DFT results

| formula | symmetry | functional | result |
|---|---|---|---|
| tetragonal Sr₂Pd₄ZnGa₃ | P4̄m2 | r2SCAN meta-GGA | width of the hyperbolic frequency range 0.00 eV; average interband ε₂ between 800 and 2500 nm 38 |
| rhombohedral La₂Rh₃Sn | R3̄m | r2SCAN meta-GGA | heat of formation -0.81 eV/atom |